Computed values

HSE06 on r2SCAN geometries gives an O atom (neighbours Ga at 1.89 Å (which has 5 O), Zn at 2.11 Å (5 O), In at 2.14 Å (5 O), In at 2.29 Å (5 O); 2.58 Å from the defect) at an O vacancy holding one H (charge +1; as H on metal; the missing O was bonded to 3 In and 1 Zn; nearest metals Zn at 1.8 Å, In at 2.2 Å, In at 2.3 Å, In at 2.5 Å and Zn at 3.0 Å) in amorphous InGaZnO4 (remark: such values missed their lab check; a learned potential made the glass) a ¹⁷O quadrupolar coupling constant C_Q of 4.07 MHz and an EFG tensor asymmetry of 0.42.